Task: estimate the r2SCAN ΔSCF result for an O atom (of a hydroxyl; neighbours Zn at 2.00 Å (which has 4 O), In at 2.16 Å (5 O), In at 2.60 Å (6 O); H at 0.977 Å; 0.98 Å from the defect) at interstitial H (charge +1; as a hydroxyl; nearest metals Zn at 2.3 Å, In at 2.5 Å, Zn at 2.8 Å, In at 2.9 Å and Zn at 3.1 Å) in a-InGaZnO$_{4}$ (cooling rate 270 K/ps) (remark: a learned potential made the glass; without the cell's charged background, about 0.2 eV higher per unit of positive charge).
Answer: E$_{B}$(O 1s) − ⟨E$_{B}$(O 1s, defect-free film)⟩ 1.55 eV

Task: estimate the CCSD(T)//PBE0-D3(BJ) result for the gas-phase reaction MgCp(nPr) → MgCp + nPr (remark: not checked against measurements).
Answer: bond dissociation enthalpy (BDE) at 298 K 248.1 kJ/mol

Q: What does DD-r2SCAN give for interstitial Rh in wurtzite GaN [P63mc] (in its lowest form at each charge) (remark: not checked against measurements)?
A: The relaxation volume of the defect with charge 0 is 19.8 Å³, the slope of the defect formation energy versus biaxial strain in the (001) plane (tensile positive) for charge state 0 is -400 meV/%, the strain sensitivity of the defect formation energy under [100] uniaxial tensile stress, signed minimum over orientations (q = 0) is -157 meV/% and the dE_f/dε for uniaxial stress ∥ [100] (ε > 0 in tension, q = 0, max. over orientations) is -116 meV/%.

Task: estimate the RPA@PBEsol//r2SCAN+rVV10 result for atomic N adsorbed on TiN(111), with a full layer of O in the places of the next N (adsorbate surface density 1.08 × 10¹⁸ m⁻²) (remark: not checked against measurements; an idealized termination; a bond of the surface opens).
Answer: E$_{ad}$ (negative values indicate attraction to the surface) -1.41 eV

Task: estimate the RPBE result for interstitially dissolved O at the (101) twin boundary in NiSi of MnP type (Γ = 1/1.01 atoms/nm²) (remark: not checked against measurements; the fracture surfaces are metastable).
Answer: Rice-Wang change in work of separation per solute atom, solute at its most stable site on either fracture surface (negative if embrittling) -2.15 eV

Q: What does r2SCAN+rVV10 give for ZrO$_{2}$:(In,Ta) in the polar Pca2₁ phase, on 6.25% and 6.25% of cation sites respectively (σ = 0, Zr$_{28}$In$_{2}$Ta$_{2}$O$_{64}$ SQS (one configuration), lowest path found for P reversal of 32 f.u., no constraint on the path)?
A: The volume per cation at the transition state is 33.92 Å³ and the calculated energy band gap (at the transition state) is 4.34 eV.

Task: estimate the HSE06+rVV10 on r2SCAN+rVV10 geometries result for single Zn atom on freestanding 1H-MoS$_{2}$ monolayer with an S divacancy formed by removing the top and bottom S atoms of one column (remark: the same calculation in r2SCAN+rVV10 missed its lab check).
Answer: E$_{sheet}$ + E$_{free}$ atom − E$_{sheet}$+atom at the most stable site 0.94 eV, ΔE$_{TS}$ for atom permeation, referenced to the gas-phase atom 1.71 eV, energy at the global minimum site vs. adatom on the pristine sheet -0.73 eV and energy of the penetration transition state referenced to the adatom on the pristine sheet 1.92 eV

Q: What does hybrid DFT (HSE06) give for B on Zr's site in ZrO2 [P42/nmc]?
A: The nearest-neighbour B–O distance, charge state +3 is 1.38 Å, the distance of the B atom from the lattice site, charge +3 is 1.20 Å, the nearest-neighbour B–O distance, charge state -1 is 1.35 Å and the distance of the B atom from the lattice site, charge -1 is 1.36 Å.

Task: estimate the optB88-vdW//r2SCAN+rVV10 result for HfCl4 adsorbed on a full inhibitor layer of benzotriazole (bound by benzotriazole → C6H4N3* + ½ H2; 4.7 per nm²), less one molecule per cell, on clean copper (111) surface (supercell area of 1.48 nm²) (remark: not checked against measurements; the inhibitors move aside, over an unknown barrier).
Answer: adsorption energy for molecular (undissociated) adsorption, negative if favorable -1.32 eV

Task: estimate the r2SCAN with half a core hole result for an O atom (neighbours Zn at 1.93 Å (which has 4 O), Zn at 1.94 Å (4 O), Zn at 2.05 Å (4 O), In at 2.26 Å (5 O)) in amorphous In-Zn oxide (In:Zn = 1:3) (defect-free, quenched sample 1, 1 eV broadening, energy scale calibrated to ZnO's measured peak) (remark: such values missed their lab check; a learned potential made the glass).
Answer: photon energy at which the O K-edge absorption cross section first reaches 0.25 Mb 531.64 eV, center of gravity of the O K-edge absorption from 528 to 548 eV 539.03 eV, X-ray absorption peak energy E$_{p}$ (O K edge, 1st of 3 peaks) 535.7 eV, photon energy of O K-edge absorption peak 2 of 3 537.3 eV and energy of the 3rd of 3 peaks in the O K-edge XAS spectrum 545.9 eV

Task: estimate the HSE06 + Boltzmann transport with a constant mean free path result for La3Pd4Ge4 [Immm] (r2SCAN structure, axes a < b < c) (remark: the same calculation in r2SCAN missed its lab check; so anisotropic that a polycrystal's value can lie far from the mean).
Answer: low-field Hall coefficient R$_{0}$ for H ∥ a at T = 295 K 3.22 ×10⁻¹⁰ m³/C, ordinary Hall coefficient R$_{0}$ at 295 K in a weak field parallel to b (negative for electron-like carriers) 3.03 ×10⁻¹⁰ m³/C, ordinary part of the weak-field Hall coefficient at 295 K for H//c (R$_{H}$ < 0 if electron-like) -0.472 ×10⁻¹⁰ m³/C and direction-averaged initial slope dρ_H/dB of the ordinary Hall resistivity at 295 K (negative if electron-like) 1.93 ×10⁻¹⁰ m³/C

Q: What does DFT (PBEsol) give for the ferroelectric orthorhombic phase of HfO$_{2}$ with 25% Zr on cation sites, the dopants filling neighbouring cation layers perpendicular to [100] one after another (Hf$_{24}$Zr$_{8}$O$_{64}$ cell at zero stress, coherent polarization reversal along the Pbcm pathway, O ions moving across the cation planes) (remark: not checked against measurements)?
A: The ferroelectric switching energy barrier is 161.3 meV per formula unit, the end-point energy difference of the switching path (final minus initial) at fixed dopant arrangement is 0.0 meV per formula unit and the ½ΔP on switching, c-axis component is 67.3 μC cm⁻².

Task: estimate the hybrid DFT (HSE06) result for Cu$_{\mathrm{Si}}$ in sinoite (N$_{2}$OSi$_{2}$) (charge 0, spin 3/2, about C1 symmetry, nucleus: N with 2 Si at 1.71 Å and 1 Cu at 1.88 Å, 1.88 Å from the atom with the most spin).
Answer: net p-electron spin within the atom's projector augmented-wave sphere 0.305 electrons

Q: What does DFT (r2SCAN) give for an O atom (bonded to 2 Ga and 1 Zn; 2.83 Å from the defect) at interstitial H (charge -1; as H on metal; nearest metals In at 1.8 Å, Zn at 2.2 Å, Zn at 2.9 Å, Zn at 2.9 Å and Ga at 3.1 Å) in amorphous In-Ga-Zn oxide (In:Ga:Zn = 1:3:2) (remark: not checked against measurements; a learned potential made the glass; usually not the lowest form at this charge; includes a lasting rearrangement of the glass; without the cell's charged background, about 0.2 eV higher per unit of positive charge; with the core hole its sign may differ)?
A: The ΔE$_{B}$(O 1s, initial state) with respect to the pristine-film O average is -0.18 eV and the initial-state chemical shift of the O 1s XPS binding energy from the same atom's defect-free value is 0.06 eV.

Q: What does RPBE//rev-vdW-DF2 give for MoO$_{2}$I$_{2}$ adsorbed on Mo(110) already carrying 10.7 O adatoms per square nanometre (A = 1.12 nm²) (remark: the same calculation in rev-vdW-DF2 missed its lab check on clean surfaces; the layer rearranges into a higher form than its reference, and a lower one may exist; it may split as it lands; the layer has a lower arrangement that the search missed)?
A: The adsorption energy, with more negative values meaning stronger binding is -0.94 eV and the change in E$_{ads}$ with respect to the pristine surface (positive = less strongly bound) is 3.07 eV.

Task: estimate the CCSD(T)//ωB97X-D3(BJ) result for the gas-phase reaction e + C$_{2}$F$_{4}$ → C$_{2}$F$_{3}$ + F⁺ + 2e (parent molecule: tetrafluoroethylene).
Answer: thermochemical onset at 0 K 22.74 eV